- amorphous In-Ga oxide (In:Ga = 1:1), Ga atom (bonded to 5 O; 3.12 Å from the defect) at interstitial H (charge -1; as a hydroxyl; nearest metals Ga at 2.5 Å, Ga at 2.5 Å, Ga at 2.5 Å, In at 2.5 Å and Ga at 3.1 Å): LAK on r2SCAN geometries (remark: such values missed their lab check; a learned potential made the glass; metals trap two of the electrons, and in HSE06 such forms are almost never as stable as charge +1; includes a lasting rearrangement of the glass) ⁷¹Ga quadrupolar coupling constant C_Q -13.6 MHz
- amorphous InGaZnO4 of low density (5.24 g/cm³), Ga atom (bonded to 4 O at 1.85 to 1.93 Å), defect-free, quenched sample 2: r2SCAN with semicore states (remark: such values missed their lab check; a learned potential made the glass) ⁷¹Ga quadrupolar coupling constant C_Q -20.2 MHz